[transition-state theory on RPBE//r2SCAN+rVV10] OH-terminated amorphous SiO2 (4.1 OH/nm²), reaction OH* + EtSH → SEt* + H2O (surface group's replacement), in-plane supercell area 1.45 nm² (remark: not checked against measurements; one patch of a glass that a learned potential made): log10(rate/s⁻¹) per free site from the gas at 1 Torr, 100 °C = -24.3, log10(rate/s⁻¹) per free site from the gas at 1 Torr, 200 °C = -19.1, log10(rate/s⁻¹) per free site from the gas at 1 Torr, 300 °C = -15.7, log10(rate/s⁻¹) per free site from the gas at 1 Torr, 400 °C = -13.3
[transition-state theory on r2SCAN+rVV10] Si(111) surface with each topmost Si atom bonded to one H atom, etch step (*Si)SiH2Cl + HCl(g) → *SiH + SiH2Cl2(g) (HCl breaking the last Si-Si back bond), A_cell = 1.15 nm² (remark: this method missed its lab check on barriers): log10(r/s⁻¹) for barrier crossing per vacant site from the gas at 1 Torr and 25 °C = -18.4, log10(r/s⁻¹) for barrier crossing per vacant site from the gas at 1 Torr and 250 °C = -9.5, log10(r/s⁻¹) for barrier crossing per vacant site from the gas at 1 Torr and 600 °C = -4.6, log10 of the forward rate constant (s⁻¹) at 25 °C, starting from the adsorbed reactant = -12.3, log10 of the forward rate constant (s⁻¹) at 250 °C, starting from the adsorbed reactant = -2.1
[transition-state theory on r2SCAN+rVV10] fluorinated β-Ga2O3(010), with 11.6 F per nm², ligand transfer F* + GeCl4 → Cl* + GeFCl3, which hands Cl to a top Ga atom (originally bonded to 3 F and 2 O), 1.37 nm² cell (remark: this method missed its lab check on barriers; the products lie above the transition state; the surface is metastable, as it has a lower form): log10(rate/s⁻¹) per free site, from the gas at 1 Torr and 150 °C = 3.6, log10(rate/s⁻¹) per free site, from the gas at 1 Torr and 250 °C = 3.0, log10(rate/s⁻¹) per free site, from the gas at 1 Torr and 350 °C = 2.6, base-10 logarithm of the forward rate constant in s⁻¹ at 150 °C, with the adsorbed state as the initial state = 6.1, base-10 logarithm of the forward rate constant in s⁻¹ at 250 °C, with the adsorbed state as the initial state = 7.3, base-10 logarithm of the forward rate constant in s⁻¹ at 350 °C, with the adsorbed state as the initial state = 8.2
[transition-state theory on RPBE//r2SCAN+rVV10] otherwise hydrogen-covered silicon (001)-(2×1) surface, reaction SiH2Cl2(g) → SiHCl2* + H* (dissociative adsorption; SiHCl2 goes to the Ge atom and H to the Si atom) at the two atoms of one dimer (bare Si and bare Ge), in-plane supercell area 2.36 nm² (remark: r2SCAN+rVV10 missed its lab check on barriers): log10(rate/s⁻¹) per free site from the gas at 1 Torr, 400 °C = -2.8, log10(rate/s⁻¹) per free site from the gas at 1 Torr, 600 °C = -1.8, log10(rate/s⁻¹) per free site from the gas at 1 Torr, 800 °C = -1.2, log10(rate/s⁻¹) per free site from the gas at 1 Torr, 1000 °C = -0.7
[transition-state theory on rev-vdW-DF2//r2SCAN+rVV10] F-terminated m-HfO2(-111) (18.3 F nm⁻²), ligand transfer F* + BCl3 → Cl* + BFCl2, which hands Cl to a top Hf atom (originally bonded to 5 F and 3 O; already with 1 Cl in place of as many F), 1.31 nm² slab cell (remark: r2SCAN+rVV10 missed its lab check on barriers; a lower path may exist; a surface atom is also pulled from its site; the starting surface has a lower form; the surface is metastable, as it has a lower form): log10(rate/s⁻¹) per free site, from the gas at 1 Torr and 150 °C = -5.9, log10(rate/s⁻¹) per free site, from the gas at 1 Torr and 250 °C = -4.6, log10(rate/s⁻¹) per free site, from the gas at 1 Torr and 350 °C = -3.6, base-10 logarithm of the forward rate constant in s⁻¹ at 150 °C, with the adsorbed state as the initial state = 1.7, base-10 logarithm of the forward rate constant in s⁻¹ at 250 °C, with the adsorbed state as the initial state = 3.6, base-10 logarithm of the forward rate constant in s⁻¹ at 350 °C, with the adsorbed state as the initial state = 4.8
[transition-state theory on ωB97M-V//r2SCAN+rVV10] clean β2(2×4) reconstruction of GaAs(001), reaction GaCl3(g) → GaCl2* + Cl* (dissociative adsorption; GaCl2 goes to the Ga atom and Cl to the As atom) at a threefold atom at the trench's edge and the dimer atom that it bears (bare Ga and bare As), in-plane supercell area 2.55 nm² (remark: r2SCAN+rVV10 missed its lab check on barriers; one fragment hasn't reached its own site): log10(rate/s⁻¹) per free site from the gas at 1 Torr, 550 °C = -0.6, log10(rate/s⁻¹) per free site from the gas at 1 Torr, 700 °C = -0.1, base-10 logarithm of the rate constant (s⁻¹) at 400 °C, with the adsorbed state as the initial state = -1.6, base-10 logarithm of the rate constant (s⁻¹) at 550 °C, with the adsorbed state as the initial state = 1.2, base-10 logarithm of the rate constant (s⁻¹) at 700 °C, with the adsorbed state as the initial state = 3.0
[transition-state theory on HSE06-D3(BJ)//r2SCAN+rVV10] amorphous InGaZnO4 with 6.9 OH per nm², reaction O-TiCl3* + H2O → O-TiCl2(OH)* + HCl (co-reactant's ligand exchange; following O-H* + TiCl4 → O-TiCl3* + HCl; the grafted Ti is bonded to one O and one OH of the surface), 1.16 nm² cell (remark: r2SCAN+rVV10 missed its lab check on barriers; one patch of a glass that a learned potential made; the products lie above the transition state): log10(rate/s⁻¹) per free site from the gas at 1 Torr, 100 °C = 2.3, log10(rate/s⁻¹) per free site from the gas at 1 Torr, 200 °C = 2.2, log10(rate/s⁻¹) per free site from the gas at 1 Torr, 300 °C = 2.1, log10(rate/s⁻¹) per free site from the gas at 1 Torr, 400 °C = 2.1, base-10 logarithm of the rate constant (s⁻¹) at 100 °C, with the adsorbed state as the initial state = 4.7, base-10 logarithm of the rate constant (s⁻¹) at 200 °C, with the adsorbed state as the initial state = 6.4
[transition-state theory on ωB97M-V//r2SCAN+rVV10] InF3(01-12) slab, ligand transfer F* + GeCl4 → Cl* + GeFCl3, which hands Cl to a top In atom (originally bonded to 6 F), 1.17 nm² slab cell (remark: r2SCAN+rVV10 missed its lab check on barriers): log10(rate/s⁻¹) per free site, from the gas at 1 Torr and 150 °C = 2.2, log10(rate/s⁻¹) per free site, from the gas at 1 Torr and 250 °C = 2.0, log10(rate/s⁻¹) per free site, from the gas at 1 Torr and 350 °C = 1.9, base-10 logarithm of the forward rate constant in s⁻¹ at 150 °C, with the adsorbed state as the initial state = 9.4, base-10 logarithm of the forward rate constant in s⁻¹ at 250 °C, with the adsorbed state as the initial state = 10.1, base-10 logarithm of the forward rate constant in s⁻¹ at 350 °C, with the adsorbed state as the initial state = 10.5
[transition-state theory on rev-vdW-DF2//r2SCAN+rVV10] clean Co(0001), etch step CHF3(g) → CHF2 (on 2 Co) + F (on 3 Co) (CHF3 breaking its C-F bond), 0.84 nm² slab cell (remark: not checked against measurements): log10(rate/s⁻¹) per free site, from the gas at 1 Torr and 25 °C = -17.8, log10(rate/s⁻¹) per free site, from the gas at 1 Torr and 250 °C = -8.7, log10(rate/s⁻¹) per free site, from the gas at 1 Torr and 600 °C = -3.6, base-10 logarithm of the forward rate constant in s⁻¹ at 25 °C, with the adsorbed state as the initial state = -9.8, base-10 logarithm of the forward rate constant in s⁻¹ at 250 °C, with the adsorbed state as the initial state = -0.1
[transition-state theory on r2SCAN+rVV10] otherwise H-covered 4H-SiC(0001) with bilayer steps, reaction SiHCl3(g) → SiCl3* + H* (dissociative adsorption; SiCl3 goes to the C atom and H to the Si atom) at an atom of a step's edge and the lower terrace's nearest (bare C and bare Si), 2.62 nm² cell (remark: this method missed its lab check on barriers): log10(rate/s⁻¹) per free site from the gas at 1 Torr, 1100 °C = 1.6, log10(rate/s⁻¹) per free site from the gas at 1 Torr, 1350 °C = 1.6, log10(rate/s⁻¹) per free site from the gas at 1 Torr, 1600 °C = 1.7, base-10 logarithm of the rate constant (s⁻¹) at 1100 °C, with the adsorbed state as the initial state = 10.8
[transition-state theory on RPBE//r2SCAN+rVV10] β-phase Si3N4(0001) with surface group densities of 6.0 nm⁻² (NH2) and 6.0 nm⁻² (NH), reaction N-MoCl4* + NH3 → N-MoCl3(NH2)* + HCl (co-reactant's ligand exchange; following N-H* + MoCl5 → N-MoCl4* + HCl; the grafted Mo is bonded to one N of the surface; one surface proton has also moved), in-plane supercell area 1.50 nm² (remark: r2SCAN+rVV10 missed its lab check on barriers; the products lie above the transition state): log10(rate/s⁻¹) per free site from the gas at 1 Torr, 100 °C = -6.3, log10(rate/s⁻¹) per free site from the gas at 1 Torr, 200 °C = -4.3, log10(rate/s⁻¹) per free site from the gas at 1 Torr, 300 °C = -2.9, log10(rate/s⁻¹) per free site from the gas at 1 Torr, 400 °C = -1.9, base-10 logarithm of the rate constant (s⁻¹) at 100 °C, with the adsorbed state as the initial state = 0.5, base-10 logarithm of the rate constant (s⁻¹) at 200 °C, with the adsorbed state as the initial state = 3.2
[transition-state theory on RPBE//r2SCAN+rVV10] fluorinated anatase TiO2(101) with an F coverage of 10.3 nm⁻², ligand transfer F* + SiCl4 → Cl* + SiFCl3, which hands Cl to a top Ti atom (originally bonded to 4 O and 2 F), 1.16 nm² slab cell (remark: r2SCAN+rVV10 missed its lab check on barriers): log10(rate/s⁻¹) per free site, from the gas at 1 Torr and 150 °C = -25.4, log10(rate/s⁻¹) per free site, from the gas at 1 Torr and 250 °C = -20.4, log10(rate/s⁻¹) per free site, from the gas at 1 Torr and 350 °C = -17.0
[transition-state theory on ωB97M-V//r2SCAN+rVV10] In0.5Ga0.5P(001)-2×2:H, reaction AsH3(g) + H* → AsH2* + H2(g) (exchange with a surface group; the molecule's H atom bonds to the surface group's H atom, and the rest of the molecule stays on the surface) at a surface P atom, 1.28 nm² periodic cell with one H atom on every dimer (remark: not checked against measurements; one random arrangement of the alloy): log10(rate/s⁻¹) per free site from the gas at 1 Torr, 400 °C = -9.8, log10(rate/s⁻¹) per free site from the gas at 1 Torr, 550 °C = -7.5, log10(rate/s⁻¹) per free site from the gas at 1 Torr, 700 °C = -5.9, base-10 logarithm of the rate constant (s⁻¹) at 400 °C, with the adsorbed state as the initial state = -2.9, base-10 logarithm of the rate constant (s⁻¹) at 550 °C, with the adsorbed state as the initial state = -0.2, base-10 logarithm of the rate constant (s⁻¹) at 700 °C, with the adsorbed state as the initial state = 1.6
[transition-state theory on rev-vdW-DF2//r2SCAN+rVV10] hydroxylated (-111) surface of monoclinic ZrO2, bearing 4.5 bridging OH groups per square nanometre, reaction O-Hf(C5H5)(NMe2)2* + H2O → O-Hf(C5H5)(NMe2)(OH)* + HNMe2 (co-reactant's ligand exchange; following O-H* + HfCp(NMe2)3 → O-Hf(C5H5)(NMe2)2* + HNMe2; the grafted Hf is bonded to two O of the surface), in-plane supercell area 1.33 nm² (remark: r2SCAN+rVV10 missed its lab check on barriers; a higher saddle may lie on the way; the barrier may be largely the molecule's release from another site): log10(rate/s⁻¹) per free site from the gas at 1 Torr, 200 °C = 4.1, log10(rate/s⁻¹) per free site from the gas at 1 Torr, 300 °C = 3.6, log10(rate/s⁻¹) per free site from the gas at 1 Torr, 400 °C = 3.3, base-10 logarithm of the rate constant (s⁻¹) at 100 °C, with the adsorbed state as the initial state = 2.3, base-10 logarithm of the rate constant (s⁻¹) at 200 °C, with the adsorbed state as the initial state = 4.5, base-10 logarithm of the rate constant (s⁻¹) at 300 °C, with the adsorbed state as the initial state = 5.9
[transition-state theory on rev-vdW-DF2//r2SCAN+rVV10] (110)-oriented IrO2 with a clean surface, etch step CHF3(g) → CHF (on 1 O) + 2 F (each on 1 Ir) (CHF3 breaking its C-F bond), 1.20 nm² slab cell (remark: not checked against measurements; a lower path may exist; a structure isn't fully relaxed): log10(rate/s⁻¹) per free site, from the gas at 1 Torr and 25 °C = -8.2, log10(rate/s⁻¹) per free site, from the gas at 1 Torr and 250 °C = -3.9, log10(rate/s⁻¹) per free site, from the gas at 1 Torr and 600 °C = -1.4, base-10 logarithm of the forward rate constant in s⁻¹ at 25 °C, with the adsorbed state as the initial state = -5.7, base-10 logarithm of the forward rate constant in s⁻¹ at 250 °C, with the adsorbed state as the initial state = 2.4, base-10 logarithm of the forward rate constant in s⁻¹ at 600 °C, with the adsorbed state as the initial state = 6.8
[transition-state theory on r2SCAN+rVV10] otherwise clean GaP(001) with the (2×4) mixed-dimer reconstruction, reaction PH3(g) + CH3* → PH2* + CH4(g) (exchange with a surface group; the molecule's H atom bonds to the surface group's C atom, and the rest of the molecule stays on the surface) at a surface Ga atom, neighbouring P site occupied by H, cell area 2.36 nm² (remark: not checked against measurements): log10(rate/s⁻¹) per free site from the gas at 1 Torr, 400 °C = -6.8, log10(rate/s⁻¹) per free site from the gas at 1 Torr, 550 °C = -5.1, log10(rate/s⁻¹) per free site from the gas at 1 Torr, 700 °C = -4.0, base-10 logarithm of the rate constant (s⁻¹) at 400 °C, with the adsorbed state as the initial state = -1.5, base-10 logarithm of the rate constant (s⁻¹) at 550 °C, with the adsorbed state as the initial state = 0.9, base-10 logarithm of the rate constant (s⁻¹) at 700 °C, with the adsorbed state as the initial state = 2.5
[transition-state theory on HSE06-D3(BJ)//r2SCAN+rVV10] clean Ge0.875Sn0.125(001)-2×1, strained to the lattice of Ge (−1.9%), reaction GeH4(g) → GeH3* + H* (dissociative adsorption) at the two atoms of one dimer (bare Ge and bare Ge), 2.56 nm² cell (remark: r2SCAN+rVV10 missed its lab check on barriers; one random arrangement of the alloy): log10(rate/s⁻¹) per free site from the gas at 1 Torr, 300 °C = 0.8, log10(rate/s⁻¹) per free site from the gas at 1 Torr, 400 °C = 1.1, log10(rate/s⁻¹) per free site from the gas at 1 Torr, 500 °C = 1.4, base-10 logarithm of the rate constant (s⁻¹) at 300 °C, with the adsorbed state as the initial state = 6.4, base-10 logarithm of the rate constant (s⁻¹) at 400 °C, with the adsorbed state as the initial state = 7.3, base-10 logarithm of the rate constant (s⁻¹) at 500 °C, with the adsorbed state as the initial state = 7.9